r2SCAN with half a core hole run on amorphous In-Ga-Zn oxide (In:Ga:Zn = 5:1:6), O atom (neighbours Zn at 2.05 Å (which has 4 O), In at 2.08 Å (5 O), In at 2.17 Å (6 O), In at 2.18 Å (6 O)), defect-free, quenched sample 1, 1 eV broadening, energy scale calibrated to ZnO's measured peak (remark: such values missed their lab check; a learned potential made the glass) finished: onset energy of the oxygen K-edge NEXAFS spectrum at the 0.25 Mb level = 531.42 eV, centre of gravity of the oxygen K-edge X-ray absorption spectrum over 528–548 eV = 538.52 eV, energy of the 1st of 2 peaks in the oxygen K-edge X-ray absorption spectrum = 534.2 eV, absorption peak position E_peak at the O K edge (peak 2 of 2) = 537.5 eV
LAK with a full core hole on r2SCAN geometries run on a-InGaZnO (In:Ga:Zn = 3:1:2), O atom (neighbours Ga at 1.85 Å (which has 4 O), In at 2.19 Å (6 O), In at 2.28 Å (6 O), In at 2.36 Å (6 O)), defect-free, melt-quenched sample 3, broadened by 1 eV, energy scale aligned to the experimental peak of ZnO (remark: such values missed their lab check; a learned potential made the glass) finished: onset energy of the oxygen K-edge NEXAFS spectrum at the 0.25 Mb level = 531.95 eV, centre of gravity of the oxygen K-edge X-ray absorption spectrum over 528–548 eV = 538.41 eV, energy of the 1st of 3 peaks in the oxygen K-edge X-ray absorption spectrum = 533.7 eV, absorption peak position E_peak at the O K edge (peak 2 of 3) = 537.1 eV, O K-edge photoabsorption peak location (no. 3 of 3) = 540.3 eV
LAK with a full core hole on r2SCAN geometries run on amorphous InZnO_x (In/Zn = 1/3), O atom (neighbours Zn at 1.84 Å (which has 3 O), Zn at 1.92 Å (4 O), Zn at 2.01 Å (4 O), Zn at 2.12 Å (5 O); 2.83 Å from the defect) at an O vacancy (charge +2; the missing O was bonded to 2 In and 1 Zn; nearest metals In at 2.3 Å, Zn at 2.3 Å, In at 2.7 Å, Zn at 2.8 Å and Zn at 2.9 Å), broadened by 1 eV, energy scale aligned to the experimental peak of ZnO (remark: such values missed their lab check; a learned potential made the glass) finished: onset energy of the oxygen K-edge NEXAFS spectrum at the 0.25 Mb level = 531.49 eV, centre of gravity of the oxygen K-edge X-ray absorption spectrum over 528–548 eV = 538.57 eV, energy of the 1st of 4 peaks in the oxygen K-edge X-ray absorption spectrum = 534.6 eV, absorption peak position E_peak at the O K edge (peak 2 of 4) = 537.0 eV, O K-edge photoabsorption peak location (no. 3 of 4) = 538.7 eV, O K-edge XANES peak energy (peak 4 of 4) = 541.8 eV
r2SCAN with a full core hole run on amorphous InZnO_x (In/Zn = 1/1), O atom (neighbours Zn at 1.93 Å (which has 5 O), In at 1.99 Å (5 O), In at 2.11 Å (6 O)), defect-free, melt-quenched sample 3, broadened by 1 eV, energy scale aligned to the experimental peak of ZnO (remark: such values missed their lab check; a learned potential made the glass) finished: onset energy of the oxygen K-edge NEXAFS spectrum at the 0.25 Mb level = 531.39 eV, centre of gravity of the oxygen K-edge X-ray absorption spectrum over 528–548 eV = 538.45 eV, energy of the 1st of 4 peaks in the oxygen K-edge X-ray absorption spectrum = 533.8 eV, absorption peak position E_peak at the O K edge (peak 2 of 4) = 537.1 eV, O K-edge photoabsorption peak location (no. 3 of 4) = 541.0 eV, O K-edge XANES peak energy (peak 4 of 4) = 546.9 eV
LAK with a full core hole on r2SCAN geometries run on amorphous InGaZnO4, O atom (neighbours Ga at 1.91 Å (which has 5 O), Zn at 2.11 Å (4 O), In at 2.12 Å (6 O), In at 2.44 Å (6 O)), defect-free, quenched sample 7, 1 eV broadening, energy scale calibrated to ZnO's measured peak (remark: such values missed their lab check; a learned potential made the glass) finished: onset energy of the oxygen K-edge NEXAFS spectrum at the 0.25 Mb level = 531.85 eV, centre of gravity of the oxygen K-edge X-ray absorption spectrum over 528–548 eV = 538.09 eV, energy of the 1st of 3 peaks in the oxygen K-edge X-ray absorption spectrum = 534.8 eV, absorption peak position E_peak at the O K edge (peak 2 of 3) = 536.6 eV, O K-edge photoabsorption peak location (no. 3 of 3) = 545.1 eV
r2SCAN with a full core hole run on In₂O₃ in the amorphous state, O atom (neighbours In at 2.07 Å (which has 6 O), In at 2.10 Å (6 O), In at 2.17 Å (6 O)), defect-free, melt-quenched sample 4, broadened by 1 eV, energy scale aligned to the experimental peak of ZnO (remark: such values missed their lab check; a learned potential made the glass) finished: onset energy of the oxygen K-edge NEXAFS spectrum at the 0.25 Mb level = 531.26 eV, centre of gravity of the oxygen K-edge X-ray absorption spectrum over 528–548 eV = 538.23 eV, energy of the 1st of 3 peaks in the oxygen K-edge X-ray absorption spectrum = 533.1 eV, absorption peak position E_peak at the O K edge (peak 2 of 3) = 537.8 eV, O K-edge photoabsorption peak location (no. 3 of 3) = 545.0 eV
LAK with a full core hole on r2SCAN geometries run on a-InGaZnO (In:Ga:Zn = 5:1:3), O atom (neighbours Ga at 1.86 Å (which has 4 O), Zn at 1.90 Å (4 O), Zn at 1.94 Å (4 O)), defect-free, melt-quenched sample 2, broadened by 1 eV, energy scale aligned to the experimental peak of ZnO (remark: such values missed their lab check; a learned potential made the glass) finished: onset energy of the oxygen K-edge NEXAFS spectrum at the 0.25 Mb level = 531.98 eV, centre of gravity of the oxygen K-edge X-ray absorption spectrum over 528–548 eV = 538.49 eV, energy of the 1st of 3 peaks in the oxygen K-edge X-ray absorption spectrum = 534.1 eV, absorption peak position E_peak at the O K edge (peak 2 of 3) = 536.6 eV, O K-edge photoabsorption peak location (no. 3 of 3) = 544.6 eV
LAK with a full core hole on r2SCAN geometries run on amorphous In-Ga-Zn oxide (In:Ga:Zn = 2:1:2), O atom (neighbours Zn at 1.89 Å (which has 4 O), Zn at 2.00 Å (4 O), In at 2.06 Å (6 O), Zn at 2.22 Å (5 O)), defect-free, quenched sample 4, rearranged to a lower form, 1 eV broadening, energy scale calibrated to ZnO's measured peak (remark: such values missed their lab check; a learned potential made the glass) finished: onset energy of the oxygen K-edge NEXAFS spectrum at the 0.25 Mb level = 531.70 eV, centre of gravity of the oxygen K-edge X-ray absorption spectrum over 528–548 eV = 538.37 eV, energy of the 1st of 2 peaks in the oxygen K-edge X-ray absorption spectrum = 534.5 eV, absorption peak position E_peak at the O K edge (peak 2 of 2) = 540.3 eV
r2SCAN with a full core hole run on a-InGaZnO (In:Ga:Zn = 10:1:1), O atom (neighbours Zn at 1.97 Å (which has 4 O), In at 2.13 Å (6 O), Ga at 2.15 Å (5 O), In at 2.21 Å (5 O)), defect-free, melt-quenched sample 2, broadened by 1 eV, energy scale aligned to the experimental peak of ZnO (remark: such values missed their lab check; a learned potential made the glass) finished: onset energy of the oxygen K-edge NEXAFS spectrum at the 0.25 Mb level = 531.70 eV, centre of gravity of the oxygen K-edge X-ray absorption spectrum over 528–548 eV = 538.32 eV, energy of the 1st of 3 peaks in the oxygen K-edge X-ray absorption spectrum = 533.9 eV, absorption peak position E_peak at the O K edge (peak 2 of 3) = 537.6 eV, O K-edge photoabsorption peak location (no. 3 of 3) = 541.0 eV
r2SCAN with a full core hole run on a-InGaZnO (In:Ga:Zn = 4:2:3), O atom (neighbours Ga at 1.90 Å (which has 4 O), Ga at 1.99 Å (4 O), In at 2.19 Å (5 O), In at 2.54 Å (5 O); 2.11 Å from the defect) at an O vacancy (charge +2; the missing O was bonded to 3 In; nearest metals In at 2.3 Å, In at 2.4 Å, In at 2.7 Å, Ga at 3.0 Å and Zn at 3.1 Å), broadened by 1 eV, energy scale aligned to the experimental peak of ZnO (remark: such values missed their lab check; a learned potential made the glass; includes a lasting rearrangement of the glass) finished: onset energy of the oxygen K-edge NEXAFS spectrum at the 0.25 Mb level = 531.89 eV, centre of gravity of the oxygen K-edge X-ray absorption spectrum over 528–548 eV = 538.62 eV, energy of the 1st of 4 peaks in the oxygen K-edge X-ray absorption spectrum = 533.4 eV, absorption peak position E_peak at the O K edge (peak 2 of 4) = 535.5 eV, O K-edge photoabsorption peak location (no. 3 of 4) = 538.2 eV, O K-edge XANES peak energy (peak 4 of 4) = 546.5 eV
LAK with a full core hole on r2SCAN geometries run on a-InGaZnO (In:Ga:Zn = 1:1:2), O atom (of a hydroxyl; neighbours In at 2.17 Å (which has 5 O), Zn at 2.26 Å (6 O), In at 2.27 Å (5 O); H at 0.971 Å; 0.97 Å from the defect) at interstitial H (charge +1; as a hydroxyl; nearest metals In at 2.5 Å, In at 2.6 Å, Zn at 2.7 Å, In at 2.8 Å and Zn at 2.8 Å), broadened by 1 eV, energy scale aligned to the experimental peak of ZnO (remark: such values missed their lab check; a learned potential made the glass) finished: onset energy of the oxygen K-edge NEXAFS spectrum at the 0.25 Mb level = 533.19 eV, centre of gravity of the oxygen K-edge X-ray absorption spectrum over 528–548 eV = 539.02 eV, energy of the 1st of 2 peaks in the oxygen K-edge X-ray absorption spectrum = 534.9 eV, absorption peak position E_peak at the O K edge (peak 2 of 2) = 538.3 eV
LAK with a full core hole on r2SCAN geometries run on a-InGaZnO (In:Ga:Zn = 3:1:1), O atom (neighbours In at 2.24 Å (which has 6 O), In at 2.28 Å (5 O), In at 2.32 Å (6 O), Zn at 2.32 Å (5 O), In at 2.38 Å (6 O)), defect-free, melt-quenched sample 3, broadened by 1 eV, energy scale aligned to the experimental peak of ZnO (remark: such values missed their lab check; a learned potential made the glass) finished: onset energy of the oxygen K-edge NEXAFS spectrum at the 0.25 Mb level = 531.20 eV, centre of gravity of the oxygen K-edge X-ray absorption spectrum over 528–548 eV = 537.90 eV, energy of the 1st of 2 peaks in the oxygen K-edge X-ray absorption spectrum = 533.1 eV, absorption peak position E_peak at the O K edge (peak 2 of 2) = 538.7 eV
LAK with a full core hole on r2SCAN geometries run on a-InGaZnO (In:Ga:Zn = 4:1:1), O atom (neighbours Zn at 2.01 Å (which has 4 O), In at 2.16 Å (6 O), In at 2.17 Å (7 O), In at 2.44 Å (6 O)), defect-free, melt-quenched sample 4, broadened by 1 eV, energy scale aligned to the experimental peak of ZnO (remark: such values missed their lab check; a learned potential made the glass) finished: onset energy of the oxygen K-edge NEXAFS spectrum at the 0.25 Mb level = 531.35 eV, centre of gravity of the oxygen K-edge X-ray absorption spectrum over 528–548 eV = 538.43 eV, energy of the 1st of 3 peaks in the oxygen K-edge X-ray absorption spectrum = 533.2 eV, absorption peak position E_peak at the O K edge (peak 2 of 3) = 539.5 eV, O K-edge photoabsorption peak location (no. 3 of 3) = 544.9 eV
r2SCAN with half a core hole run on a-InGaZnO (In:Ga:Zn = 1:3:2), O atom (neighbours Ga at 1.89 Å (which has 4 O), Zn at 1.97 Å (4 O), Ga at 2.01 Å (5 O), In at 2.23 Å (5 O); 3.13 Å from the defect) at an O vacancy (charge +2; the missing O was bonded to 2 In and 1 Zn; nearest metals In at 2.2 Å, In at 2.5 Å, Zn at 2.7 Å, Ga at 3.4 Å and Ga at 3.5 Å), broadened by 1 eV, energy scale aligned to the experimental peak of ZnO (remark: such values missed their lab check; a learned potential made the glass; includes a lasting rearrangement of the glass) finished: onset energy of the oxygen K-edge NEXAFS spectrum at the 0.25 Mb level = 532.56 eV, centre of gravity of the oxygen K-edge X-ray absorption spectrum over 528–548 eV = 539.03 eV, energy of the 1st of 2 peaks in the oxygen K-edge X-ray absorption spectrum = 536.5 eV, absorption peak position E_peak at the O K edge (peak 2 of 2) = 541.4 eV
r2SCAN with a full core hole run on amorphous InGaO_x (In/Ga = 3/1), O atom (neighbours In at 2.06 Å (which has 5 O), In at 2.07 Å (6 O), In at 2.10 Å (6 O)), defect-free, melt-quenched sample 4, broadened by 1 eV, energy scale aligned to the experimental peak of ZnO (remark: such values missed their lab check; a learned potential made the glass) finished: onset energy of the oxygen K-edge NEXAFS spectrum at the 0.25 Mb level = 531.38 eV, centre of gravity of the oxygen K-edge X-ray absorption spectrum over 528–548 eV = 538.22 eV, energy of the 1st of 2 peaks in the oxygen K-edge X-ray absorption spectrum = 533.3 eV, absorption peak position E_peak at the O K edge (peak 2 of 2) = 538.6 eV
r2SCAN with half a core hole run on amorphous In-Ga-Zn oxide (In:Ga:Zn = 1:1:4), O atom (of a hydroxyl; neighbours Zn at 2.16 Å (which has 5 O), In at 2.20 Å (6 O), In at 2.26 Å (6 O); H at 0.977 Å; 0.98 Å from the defect) at interstitial H (charge +1; as a hydroxyl; nearest metals Zn at 2.5 Å, Zn at 2.5 Å, In at 2.6 Å, Zn at 2.7 Å and In at 2.7 Å), 1 eV broadening, energy scale calibrated to ZnO's measured peak (remark: such values missed their lab check; a learned potential made the glass; includes a lasting rearrangement of the glass) finished: onset energy of the oxygen K-edge NEXAFS spectrum at the 0.25 Mb level = 533.17 eV, centre of gravity of the oxygen K-edge X-ray absorption spectrum over 528–548 eV = 539.91 eV, energy of the 1st of 4 peaks in the oxygen K-edge X-ray absorption spectrum = 535.7 eV, absorption peak position E_peak at the O K edge (peak 2 of 4) = 537.1 eV, O K-edge photoabsorption peak location (no. 3 of 4) = 539.2 eV, O K-edge XANES peak energy (peak 4 of 4) = 541.5 eV